Calculated properties

Formula; Space group; System; Functional; Remark; Energy relative to the Amm2 ordering with 67% unlike pairs [meV/atom]
MgCd2Y3Au2Ag; Ama2; -; HISS; doubtful: it includes the strain energy of another functional's geometry; 2.676
Y3Cu3AlIn2; Amm2; Amm2 order with 33% unlike pairs; MACE-MPA-0 (machine-learned potential); -; 3.443
Ba2Mg4CoPt; Pm; -; SOGGA11; doubtful: it includes the strain energy of another functional's geometry; -0.966